First-principles data

HSE06 run on rhombohedral C2CrTaV(11-20) surface (R3m, #160), 5.9 Å film (remark: doubtful: it includes the strain energy of another functional's geometry) finished: surface formation energy = 2.74 J/m2
r2SCAN run on orthorhombic Al2AuTi3 (Cmmm, #65) finished: E_form = -0.47 eV per atom
MACE-MPA-0 (machine-learned potential) run on rhombohedral Hf2Ir3Y2(10-11) surface (R-3m, #166), 3.9 Å film finished: surface formation energy = 1.43 J/m2
r²SCAN+D3(BJ) run on monoclinic GeO8P2Sr (C2/c, #15), neutral native phosphorus interstitial (P_i), 48-atom cell finished: total spin magnetic moment of the cell = 1 Bohr magnetons, largest local magnetic moment (spin contribution) = 0.170 Bohr magnetons
mBEEF run on orthorhombic MgGeN2 (Pna21), Be substituting for Ge, 1 in 8 finished: total spin magnetic moment of the cell = 2 Bohr magnetons, largest local magnetic moment (spin contribution) = 0.353 Bohr magnetons
EAM (force field) run on orthorhombic AgCu4Pt3 (Pmm2, #25) finished: elastic Debye temperature θ_D = 235.1 K
EAM (force field) run on tetragonal Fe4Pd5 (I4/mmm, #139) finished: G_Hill = 56.21 GPa, Young's modulus (Voigt–Reuss–Hill average) = 152.8 GPa, C11 = 276.9 GPa, C12 = 101.2 GPa, C13 = 158.9 GPa, C33 = 229.9 GPa
PBEsol run on triclinic FInO3Se(100) surface (P-1, #2), 8.2 Å film finished: mean NN distance = 1.833 Å, film thickness measured between the outermost atomic centers = 7.873 Å, shortest interatomic distance = 1.694 Å
r²SCAN+SOC run on monoclinic Ag2BiSnTe4 (P2/m, #10), silicon incorporated on the bismuth sublattice (SiBi), 1 in 4 (remark: doubtful: it includes the strain energy of another functional's geometry) finished: ΔE_sub = 0.96 eV
r2SCAN run on hexagonal Al3Co2Ti3 (P-62m, #189), neutral titanium monovacancy (VTi), 24-atom cell, from the pure elements finished: energy of formation = 3.60 eV
PBEsol run on orthorhombic ordered Ta0.5Nb0.5Mo (Cmm2, #35) finished: lowest optical phonon frequency at Γ (imaginary shown as negative) = 97.82 cm^-1
SG4 run on B2Ti2W, (100) slab, about 9 Å thick (on the ordered crystal's own axes), with Hf for the outermost Ti finished: WF = 3.58 eV
PBEsol run on LiBa2RuO6 (Fm-3m), (110) surface, 8.5 Å film finished: theoretical electronic band gap = 0.00 eV
PBEsol run on orthorhombic GeScSn2 (Cmcm, #63) (remark: doubtful: the cell and its end members may not have kept one structure) finished: formation energy referenced to the P63/mmc phases of ScGe3 and ScSn3 = 4.102 meV per atom
PBEsol run on tetragonal BiCaPd6 (P4/mmm, #123), europium incorporated on the calcium sublattice (EuCa), 1 in 4 finished: DOS within ~0.4 eV of E_F = 0.777 states/eV per atom, spin polarization near E_F = 32.51 %, total spin magnetic moment of the cell = 6.464 Bohr magnetons, largest local magnetic moment (spin contribution) = 6.444 Bohr magnetons
mTASK run on BiSb3S3Te3 (Pm), sheet, 1 layer (remark: doubtful) finished: IP = 5.22 eV